| crystal | space group | system | functional | result |
|---|---|---|---|---|
| monoclinic Mo2 Nb1 S1 Se5 | Cm | 2D sheet, layer count 1 | vdW-DF2 | DOS within ~0.2 eV of E_F 0.399 states/eV per atom |
| Co1 Ru4 | - | (0001)-oriented slab, approx. thickness: 11 Å, orientation: {111} (parent cubic basis), substitution: Fe for outermost Ru | MS-B86bl | DOS within ~0.2 eV of E_F 1.419 states/eV per atom; spin polarization P close to the Fermi level -22.63 %; largest local spin magnetic moment μ_spin 2.897 μ_B |
| tetragonal Ni3 Ta2 | P4/nmm | (110) surface, 8.9 Å thick film | optPBE-vdW | DOS within ~0.2 eV of E_F 0.636 states/eV per atom |
| orthorhombic Al2 Lu1 Ni1 | Cmcm | - | r2SCAN meta-GGA | DOS within ~0.2 eV of E_F 0.372 states/eV per atom |